Simulation summary

Br6 K2 Li1 Sc1 (P4/mbm, No. 127)
functional: M06
median optical transition energy: 10.15 eV

As1 Mg1 P1 (C222, No. 21)
functional: DFT (PBEsol)
median optical transition energy: 3.654 eV

C2 Mg1 (P42/mnm, No. 136), under biaxial strain of +1.6% in the (001) plane, other dimensions fixed
functional: MS2
median optical transition energy: 6.989 eV
strain energy E_s: 4.616 meV per atom
average in-plane normal stress (+ tensile, − compressive): 3.878 GPa

Cu2 Ge1 S1 Se2 (Cmc21, No. 36)
functional: DFT (PBEsol)
median optical transition energy: 2.043 eV

Bi1 In1 S3 Sb2 Te3 (Cm, No. 8), Cm-ordered, unlike-pair fraction 100%
functional: PBE0
median optical transition energy: 3.364 eV

Ge2 Hf1 O8 Si1 (Pmmn, No. 59)
functional: DFT (PBEsol)
median optical transition energy: 9.669 eV

Au4 S6 Se1 Te1 (P1, No. 1), at the lattice parameters of Ag4TeSeS6
functional: DFT (PBEsol)
median optical transition energy: 2.472 eV

As1 K2 Li4 Sb1 (Pmm2, No. 25), (001) in-plane biaxial strain of +2.25%
functional: DFT (PBEsol)
median optical transition energy: 3.317 eV
strain energy E_s: 3.500 meV per atom
average in-plane normal stress (+ tensile, − compressive): 1.041 GPa

ordered MgS0.8Te0.2 (I-4, No. 82)
functional: DFT (PBEsol)
median optical transition energy: 6.158 eV

Hg1 O7 V2 Zn1 (C2, No. 5), C2-ordered, unlike-pair fraction 33%
functional: HSE06 hybrid DFT
median optical transition energy: 7.132 eV

N1 O2 Sr1 Ta1 (Pmc21, No. 26), under uniaxial strain of +1% in the [010] direction
functional: r2SCAN meta-GGA
median optical transition energy: 6.462 eV
strain energy E_s: 0.907 meV per atom
applied uniaxial stress (σ > 0 for tension): 2.290 GPa

Br5 Hf1 I1 In2 (I4mm, No. 107)
functional: rev-vdW-DF2
median optical transition energy: 5.004 eV
orientationally averaged effective hole mass (harmonic average): 0.849 mₑ

Ca1 O3 Zr1 (Amm2, No. 38), at the lattice parameters of PbZrO3
functional: r2SCAN meta-GGA
median optical transition energy: 8.121 eV

O8 Se3 Te1 (Pm, No. 6), under uniaxial strain of +2% in the [010] direction
functional: HSE06+BSE
median optical transition energy: 6.412 eV

Sr2BaAsPO8 (R3m)
functional: mTASK
median optical transition energy: 14.05 eV

Ge1 Pb4 S5 (I4, No. 79), under biaxial strain of -2.4% in the (001) plane, other dimensions fixed
functional: DFT (PBEsol)
median optical transition energy: 2.287 eV
strain energy E_s: 15.88 meV per atom
average in-plane normal stress (+ tensile, − compressive): -4.422 GPa

NaHSe (P4/nmm)
functional: M06-HF
median optical transition energy: 12.33 eV

Al4 O4 Si1 (Cmc21, No. 36)
functional: HSE06+BSE
median optical transition energy: 6.559 eV

Br4 Cd1 Na2 (Cmmm, No. 65), under uniaxial strain of -2.25% in the [001] direction
functional: HSE06+BSE
median optical transition energy: 7.335 eV

Ag1 Cl1 H2 O1 (Pmma, No. 51), under biaxial strain of +2% in the (001) plane, other dimensions fixed
functional: r2SCAN meta-GGA
median optical transition energy: 9.150 eV
strain energy E_s: 1.674 meV per atom
average in-plane normal stress (+ tensile, − compressive): 1.299 GPa

Be1 Ca1 O2 (I-42d, No. 122)
functional: revTPSS
median optical transition energy: 9.335 eV

cubic inverse perovskite Ca3GeO, (001) in-plane biaxial strain of +3%
functional: mTASK
remark: doubtful
median optical transition energy: 3.928 eV

Cu1 F3 (C2/m, No. 12), under +3% shear between [010] and [001]
functional: HSE06+D3(BJ)
remark: doubtful: the result may have an error that comes from the set-up or the analysis
median optical transition energy: 5.820 eV

Ca3 F2 Sn1 (Cmcm, No. 63), P = 1 GPa
functional: optPBE-vdW
median optical transition energy: 2.205 eV

Pb4HgSeTe4 (I4/mmm)
functional: r2SCAN meta-GGA
median optical transition energy: 2.221 eV

Ag3CuS2 (I41/a), +1.6% biaxial strain in the (001) plane
functional: DFT (PBEsol)
median optical transition energy: 3.359 eV
strain energy E_s: 0.742 meV per atom
average in-plane normal stress (+ tensile, − compressive): 0.494 GPa

O4 Rb3 Re1 (Imm2, No. 44), under uniaxial strain of -1.2% in the [001] direction
functional: r2SCAN meta-GGA
median optical transition energy: 7.289 eV
strain energy E_s: 0.410 meV per atom
applied uniaxial stress (σ > 0 for tension): -0.378 GPa

Al3 As3 In1 P1 (Amm2, No. 38)
functional: r2SCAN meta-GGA
median optical transition energy: 4.719 eV

Ca2 H2 O3 (P-3m1, No. 164), uniaxial [11-20] strain of +1.6%, laterally clamped
functional: rev-vdW-DF2
median optical transition energy: 9.386 eV
strain energy E_s: 0.896 meV per atom
applied uniaxial stress (σ > 0 for tension): 1.927 GPa

As2 Cs1 O8 Ta1 (C2/m, No. 12)
functional: LAK
median optical transition energy: 9.893 eV

Cd2 Mg1 O5 Zn2 (F222, No. 22)
functional: HSE06 hybrid DFT
median optical transition energy: 8.533 eV

4H-SnS2 (P63mc)
functional: r2SCAN+D3(BJ)
median optical transition energy: 5.867 eV